rev-vdW-DF2 gives the reaction SiBr2CH3* → CH3* + SiBr2* on Si-terminated C49-TiSi2(021) (axes a < c < b) (remark: not checked against measurements) a ΔE_rxn (species adsorbed separately) of -0.29 eV.

transition-state theory on ωB97M-V//r2SCAN+rVV10 gives (ethylcyclopentadienyl)(pyrrolyl)ruthenium adsorbed on a full inhibitor layer of acetic acid (bound by AcOH + NH2* → C2H3O2* + NH3; 4.3 per nm²), less one molecule per cell, on a-Si3N4 with 4.3 NH2/nm² and 4.3 NH/nm² (1.16 nm² surface unit cell) (remark: not checked against measurements; one patch of a glass that a learned potential made; the slab has a lower form; with estimated vibrations) an Arrhenius activation energy Ea,des for desorption of the intact molecule, T = 250 °C of 1.09 eV, a log10 of the rate coefficient for molecular desorption in s⁻¹ at 150 °C of 5.0, a log10 of the rate coefficient for molecular desorption in s⁻¹ at 250 °C of 7.5 and a log10 of the rate coefficient for molecular desorption in s⁻¹ at 350 °C of 9.1.

HSE06 predicts that a defect pair of gold at a substitutional site and carbon at a substitutional site in diamond cubic Si (charge 0, spin 1/2, about Cs symmetry, nucleus: Si with 4 Si at 2.35 to 2.37 Å, 3.88 Å from the atom with the most spin, mean of 2 alike) (remark: the isotropic part lacks core polarization) has a Fermi-contact hyperfine coupling a for silicon-29 of -24.1 MHz and a ²⁹Si dipolar hyperfine coupling T (A∥ = a_iso + 2T) of -4.69 MHz.

r2SCAN+rVV10//rev-vdW-DF2 gives the reaction 3 Ir(CH2CHCH2)3(g) + 10 SiH2I2(g) → Ir3Si5(s) + 5 SiI4(g) + 9 CH3CHCH2(g) + 11/2 H2(g) (remark: this method missed its lab check, putting depositions too far uphill) a reaction energy (electronic) of -12.85 eV, a reaction free energy at 200 °C with each gas at 1 bar of -16.59 eV, a reaction free energy at 300 °C with each gas at 1 bar of -17.44 eV and a reaction free energy at 400 °C with each gas at 1 bar of -18.28 eV.